First-principles data

Within HSE06, an oxygen vacancy close to the interface between amorphous SiO<sub>2</sub> and (-201) β-Ga<sub>2</sub>O<sub>3</sub> (6.1 Å into β-Ga<sub>2</sub>O<sub>3</sub> from interface 1, site bonded to 4 Ga) (remark: one site in one model; a metastable level; this method missed its lab check) is found to have a (+1/0) charge-state transition level above the valence-band edge of β-Ga<sub>2</sub>O<sub>3</sub> of 2.80 eV, a transition level below conduction band of β-Ga2O3 (+1/0) of 1.39 eV, an E<sub>t</sub> − E<sub>v</sub> (+1/0), a-SiO<sub>2</sub> of 3.62 eV and a depth of the (+1/0) defect level below the conduction band edge of amorphous SiO<sub>2</sub> of 3.85 eV.
O interstitial near the a-Al<sub>2</sub>O<sub>3</sub>/β-Ga<sub>2</sub>O<sub>3</sub>(-201) interface (charge-dependent bonding (+2: 2 Al + 1 O, -2: 3 Al), 3.1 Å within a-Al<sub>2</sub>O<sub>3</sub> from interface 1) was studied in HISS (remark: one site in one model; a metastable level in HSE06; its depth differs with its charge; the same calculation in HSE06 missed its lab check), where its (0/-1) charge-state transition level above the valence-band edge of β-Ga<sub>2</sub>O<sub>3</sub> equals 4.07 eV and its (-1/-2) charge-state transition level above the valence-band edge of β-Ga<sub>2</sub>O<sub>3</sub> equals 3.08 eV.